First-principles data

Within vdW-DF2, barium-site sodium in tetragonal barium peroxide (1-in-8 replacement) (remark: doubtful: it includes the strain energy of another functional's geometry) is found to have an energy of substitution of 3.90 eV. Within rev-vdW-DF2, rhombohedral B₂CSe in R3m is found to have a formation energy from the elements of 0.22 eV atom⁻¹. The (11-20) facet of rhombohedral Hg₄CdSeTe₄ in R3m (6.8 Å slab) was studied in PBE+D3(BJ) (remark: doubtful: it includes the strain energy of another functional's geometry), where its surface energy per unit area equals 0.41 J/m^2. Within DFT-PBEsol, trigonal In₂GaB₃N₃P₃ in P31m (remark: doubtful: it includes the strain energy of another functional's geometry) is found to have a formation energy from the elements of -0.28 eV atom⁻¹. WTiO4 in Cm was studied in PW91, where its density of states N(E) averaged over approximately EF ± 0.4 eV equals 0.266 states/eV per atom. The (11-20) surface of InGaSb2 in P3m1 (8.9 Å film) was studied in DFT-PBE, where its valence band maximum below the vacuum level equals 4.60 eV. The (010) facet of orthorhombic TaMo₄ in Fmmm (4.5 Å slab) was studied in DFT (LDA), where its density of states N(E) averaged over approximately EF ± 0.2 eV equals 0.985 states/eV per atom. The (10-11) surface of CaMg2Sb2 in P-3m1 (7.1 Å film) was studied in DFT-r2SCAN, where its surface energy per unit area equals 0.78 J/m^2. Cd substituting for In (next to 1 In and 3 Se) in In2TeSe in P63mc (1 in 16) was studied in r2SCAN+D3(BJ), where its energy of substitution equals 0.64 eV. Within RPBE, hexagonal Al₃InN₄ in P6₃mc is found to have a calculated band gap of 2.87 eV. Within MACE-MPA-0+D3(BJ) (machine-learned potential), cubic In₃GaSb₄ in P-43m is found to have a speed of sound (longitudinal, polycrystalline) of 3.578 km s⁻¹, a transverse wave speed cT in a polycrystalline solid of 1.824 km s⁻¹ and a Debye temperature from elastic constants of 189.4 K. The (010) facet of monoclinic Sn₃Ge₃SeS₂Te₃ in Cm (6.2 Å slab) was studied in DFT-PBE, where its valence band maximum below the vacuum level equals 4.46 eV. Within MACE-MPA-0 (machine-learned potential), tetragonal Al₃In₂Ga₃N₈ in P-4 is found to have an average volume per atom of 12.2 A^3/atom. Within DFT-r2SCAN, the (100) facet of orthorhombic CoPdNiSi₆ in Imm2 (3.8 Å slab) (remark: doubtful) is found to have a density of states N(E) averaged over approximately EF ± 0.2 eV of 0.283 states/eV per atom. Within DFT-PBE, the (10-10) facet of rhombohedral iron palladium (FePd) in R-3m (6.3 Å slab) is found to have an average nearest-neighbour interatomic distance of 2.528 angstrom, a height difference between the highest and lowest nuclei in the film of 5.099 angstrom and a min. internuclear distance of 2.402 angstrom. Within DFT-PBEsol, nitrogen-site germanium in aluminum nitride (AlN) (1-in-24 doping, with +2.4% equibiaxial strain parallel to (0001)) is found to have a net μ_spin per cell of 1 μ_B and a maximum local spin moment of 0.157 μ_B. Germanium-site gallium in tetragonal BaLiAgGeSe₄ in I-4 (1-in-4 replacement) was studied in DFT-r2SCAN, where its a equals 7.078 angstrom, its lattice constant c equals 8.358 angstrom, its average distance from the dopant site to its 4 nearest neighbors equals 2.398 angstrom and its per-atom volume change ΔV/V0 equals -0.617 %. Within GLLB-SC, a two-dimensional crystal of germanium arsenide (GeAs) (remark: doubtful) is found to have a CBM effective mass of 0.26 m0. Neutral oxygen in an interstitial position in rhombohedral ZrTiN₂ in R-3m (28-atom host supercell, chemical potentials taken from the elemental phases) was studied in DFT-PBE, where its ΔEf equals 0.64 eV. Nickel-site silver in cubic Co₃NiSi₈ in Pm-3m (1-in-4 replacement) was studied in PET-OMat-S (machine-learned potential), where its energy of substitution equals 2.84 eV. Within DFT-PBEsol, the (100) surface of WAs2 in C2/m (12.0 Å film) is found to have a density of states N(E) averaged over approximately EF ± 0.2 eV of 0.584 states/eV per atom. zinc blende SiGe in F-43m was studied in MS2, where its average volume per atom equals 21.4 A^3/atom. The (110) facet of cubic CsKSiF₆ in F-43m (9.1 Å slab) was studied in DFT-PBEsol, where its valence band maximum below the vacuum level equals 8.00 eV. monoclinic SnGeSe₄ in P2/m was studied in DFT (LDA), where its density of states N(E) averaged over approximately EF ± 0.4 eV equals 0.264 states/eV per atom.